First-principles data

crystal & space group & functional & remark & electron effective mass [mₑ] \\
\hline
CsKCu2Cd2S4 & Cmm2 & BEEF-vdW & - & 0.37 \\
InAl4P5 & R3m & DFT (r2SCAN) & - & 0.34 \\
LiIrSe2 & P-3m1 & DFT (r2SCAN) & doubtful & 0.35 \\
Pt$_2$Si$_2$SO$_5$ & Cm, #8 & DFT (PBEsol) & - & 1.05 \\